{"formula": "TiSiC₂", "sg": "P4̄m2", "case": "+2% uniaxial strain parallel to [001]", "xc": "evGW0@r2SCAN", "computed Eg (direct) [eV]": 0.889}
{"formula": "SnPtLuLi", "sg": "F4̄3m", "xc": "HISS+SOC", "computed Eg (direct) [eV]": 1.676, "hole effective mass (harmonic mean over directions) [m₀]": 0.237}